DFT results

We ran HSE on IrLu6O12 (R-3) and found that its theoretical band gap is 1.97 eV.
When NiPt3O6 (Pbam) is calculated with r²SCAN+U, the D_calc is 11.03 g/cm³ and the energy relative to competing phases is -24 meV/atom.
We ran r²SCAN on the (010) surface of Zn2BeTe3 (Cc) and found that its ionization energy is 5.46 eV.
When Se5S (C2) (temperature: 600, bands: hse06, carriers: holes, doping: 19) is calculated with phonons at Γ and the response to a field (r²SCAN+rVV10), the low-frequency dielectric constant used as input to AMSET is 10.2 and the effective energy of the polar optical phonons is 18 meV.